According to PBEsol, a neutral vacant sulfur site (Va_S) (site 1 of 4) in monoclinic Sn₄S₅Se₃ in Cm, no. 8 (24-atom cell, from the pure elements) has an E_form of 1.5 eV.

At the vdW-DF-cx level, a neutral vacant manganese site (Va_Mn) in orthorhombic MnCl₂ in Ccce, no. 68 (24-atom cell, Mn-rich) (remark: doubtful: it includes the strain energy of another functional's geometry) shows an E_form of 2.9 eV.

At the MACE-MPA-0 (machine-learned potential) level, a neutral vacant rhenium site (Va_Re) in orthorhombic MoReS₂Te₂ in Imm2, no. 44 (24-atom cell, from the pure elements) shows an E_form of 2.3 eV.

At the optB86b-vdW level, a neutral hydrogen interstitial (Hᵢ) in ε-ZrH₂ (24-atom cell, H-rich) (remark: doubtful: it includes the strain energy of another functional's geometry) shows an E_form of 0.4 eV.

At the PET-OMat-S (machine-learned potential) level, a neutral vacant aluminum site (Va_Al) in 2H-AlN (36-atom cell, Al-rich) shows an E_form of 9.5 eV.

At the PET-OMat-S (machine-learned potential) level, a neutral vacant carbon site (Va_C) (site 5 of 6) in orthorhombic Ti₂Ta₂NbVC₆ in Amm2, no. 38 (24-atom cell, from the pure elements) shows an E_form of 0.4 eV.

At the r2SCAN level, a neutral germanium-on-tin antisite defect (Ge_Sn) (next to 6 Te) in trigonal Sn₂GeSeTe₂ in P3m1, no. 156 (24-atom cell, from the pure elements) shows an E_form of 0.4 eV.

According to PBEsol+D3, a neutral cadmium-on-zinc antisite defect (Cd_Zn) (site 2 of 2) in trigonal CdZnO₂ in P3m1, no. 156 (32-atom cell, from the pure elements) (remark: doubtful: it includes the strain energy of another functional's geometry) has an E_form of 0.7 eV.

According to PBE+D3(BJ), a neutral vacant selenium site (Va_Se) (next to 3 Mo) in trigonal MoVS₂Se₂ in P3m1, no. 156 (24-atom cell, from the pure elements) has an E_form of 2.8 eV.

At the MACE-MPA-0 (machine-learned potential) level, a neutral magnesium-on-zinc antisite defect (Mg_Zn) in trigonal Mg₂ZnO₃ in P-3m1, no. 164 (24-atom cell, from the pure elements) shows an E_form of -2.8 eV.

According to PBE, a neutral S vacancy in wurtzite ZnS in P63mc (36-atom cell, S-rich) has an E_form of 3.6 eV.

According to PBEsol, a neutral interstitial lithium atom (Liᵢ) in rutile TiO₂ (24-atom cell, O-rich) has an E_form of -1.2 eV.